Q: What does DFT-PBE give for RuIrCo(1 0 0) in Imm2 (4.0 Å film)?
A: The computed energy band gap is 0.00 eV.

Task: estimate the GFN1-xTB (tight binding) result for the Sb_Se defect (site 5 of 8) in TaWMo2Se8 in P3m1 (1 in 24).
Answer: near-Fermi-level density of states (DOS, window half-width ≈ 0.4 eV) 0.287 states/eV per atom